Simulation summary

Within DFT (r2SCAN), iron monoaluminide (P4/mmm, tetragonal) (remark: metallic, and in good metals electrons carry most of the heat) is found to have a B/G ratio of 1.94, a longitudinal sound velocity vL of 5.85 km s⁻¹, a speed of sound (transverse waves) of 3.23 km s⁻¹, a vm of 3.60 km s⁻¹, a T_Debye of 461 K and a minimal lattice thermal conductivity (k_min) of 1.3 W/(m·K).
RbNaSn2Br6 (R3, rhombohedral) was studied in r2SCAN+rVV10 shifted to the HSE06 gap, where its static index of refraction (electronic only) equals 2.11, its ε∞ equals 4.43, its real part of the complex refractive index at 589 nm equals 2.33, its Δn(λ → ∞) equals 0.018, its birefringence value (Δn) at λ = 589 nm equals 0.023 and its photon energy at which the direct absorption coefficient reaches 1 μm⁻¹ equals 2.37 eV.
Within DFT (r2SCAN), Pd8Si2Bi (C2/m) is found to have a C44 of 67.6 GPa, a C55 of 33.6 GPa, a C66 of 75.8 GPa, a C15 of -12.8 GPa, a C25 of 0.0 GPa and a C35 of -3.0 GPa.
CaCuP (P63/mmc) was studied in DFT (r2SCAN), where its real relative permittivity (n² − k²) at 633 nm equals 27 and its imaginary permittivity ε″ at 633 nm equals 7.4.